TiNb4Tc5 (P4/mmm, tetragonal); r2SCAN meta-GGA; R(450 nm) 58 %; R(550 nm) 61 %; R(633 nm) 67 %; R(650 nm) 67 %
Na3CoF7 (Cm, monoclinic); r²SCAN+U; effective mass of electrons 19.00 m_0